Task: estimate the DFT-LDA result for ordered Ge0.125Si0.875C in P3m1.
Answer: atomic volume 10.4 Å3/atom

Q: What does r2SCAN meta-GGA give for ditantalum silicide (Ta2Si) in I4/mcm?
A: The atomic volume is 16.0 Å3/atom.

Q: What does PBE+D3 give for Cd4Hg2SSe5 in P3m1?
A: The ΔE_f is -0.47 eV per atom.

Q: What does DFT (PBE) give for TiTaIr4 in F-43m?
A: The DOS near E_F (about ±0.2 eV) is 1.326 states/eV per atom.

Task: estimate the DFT (PBEsol) result for ordered Ga0.5Al0.5P0.25As0.75 in P-4m2 ((001)-plane biaxial strain: +1%, cell clamped out of plane).
Answer: m_e* 0.10 m₀

Q: What does DFT (PBE) give for InAlPAs in P3m1 (remark: without LO-TO splitting)?
A: The highest Γ-point phonon frequency is 362 1/cm.

Task: estimate the DFT (PBEsol) result for ordered Mg0.5Zn0.5O in Pm ((010) biaxial strain, ε = +1%).
Answer: lattice constant a 5.689 Å, b 3.234 Å, lattice parameter c 10.41 Å, density 4.220 g/cc, average nearest-neighbour interatomic distance 1.975 Å and shortest Zn nearest-neighbour distance 1.974 Å

Q: What does SevenNet-0 (machine-learned potential) give for ordered Ba0.5Ca0.5CdO2 in P4/mmm?
A: The atomic volume is 16.5 Å3/atom.

Task: estimate the PET-MAD-S 1.6 (machine-learned potential) result for In2GaP2As in P3m1.
Answer: atomic volume 24.8 Å3/atom

Q: What does DFT-LDA give for V5B2Si in I4/mcm?
A: The DOS near E_F (about ±0.4 eV) is 0.491 states/eV per atom.

Task: estimate the DFT (PBE) result for Te in Pmma (remark: doubtful).
Answer: average band velocity magnitude at E_F 11.39 10⁵ m/s

Task: estimate the PET-OMat-S (machine-learned potential) result for Ga5AlBi6 in Cm.
Answer: atomic volume 33.9 Å3/atom